{"compound": "formation of [NbO(C3H2O4)(OH)(H2O)2] from [NbO(OH)3(H2O)2] and C3H4O4 in aqueous solution with release of 2 H2O", "system": "ligand, in any protonation state: malonate", "method": "ωB97M-V/SMD//B3LYP-D4 with no outer waters", "remark": "not checked against measurements, and ωB97M-V/SMD's mean absolute error on binding constants is 8.1 log units", "logarithmic equilibrium constant log K at 25 °C": 4.0, "standard Gibbs free energy of reaction at 25 °C [kJ mol⁻¹]": -23.0}
{"compound": "displacement of 2 H2O from [Hf(OH)2(H2O)6]²⁺(aq) by C2H2O4(aq) to form [Hf(C2O4)(H2O)6]²⁺(aq)", "system": "ligand, in any protonation state: oxalate", "method": "PBE0-D3(BJ)/SMD//B3LYP-D4 with no outer waters", "remark": "not checked against measurements, and ωB97M-V/SMD's mean absolute error on binding constants is 8.1 log units", "logarithmic equilibrium constant log K at 25 °C": 12.1}